Calculated properties

## AlInTe₂ (space group I4/mcm), initialized in the I4/mcm phase
TM results
reflectance at 589 nm: 46.81 %
refractive index at 589 nm: 5.032
extinction coefficient at 589 nm: 1.206
refractive index at 193 nm: 1.079
extinction coefficient at 193 nm: 2.373

## CuAlF4 (space group P-43m), at 4 GPa
mBJ results
electron effective mass: 0.64 m_e